Computed values

r²SCAN gives the Zr2MnFe3(10-12) surface (space group P63/mmc) an E_vac − EF of 3.5 eV.

r²SCAN gives the Mn6Co6Ga3Ge(11-20) surface (space group R-3m) an E_vac − EF of 4.6 eV.

r²SCAN predicts that the (001) surface of La3Ni2Ge2 (space group Immm) (no spin) has an E_vac − EF of 2.5 eV.

r²SCAN gives the CuRuO4(331) surface (space group Cmmm) an E_vac − EF of 6.2 eV.

r²SCAN gives the L10 NiPt(201) surface (space group P4/mmm) an E_vac − EF of 4.8 eV.

r²SCAN predicts that the TiTaSi(100) surface (space group Fddd) has an E_vac − EF of 4.3 eV.

r²SCAN predicts that the (20-21) surface of V3C (space group P6322) has an E_vac − EF of 3.7 eV.

r²SCAN gives the ThNi2(101) surface (space group Cmmm) (nonmagnetic calculation) an E_vac − EF of 3.3 eV.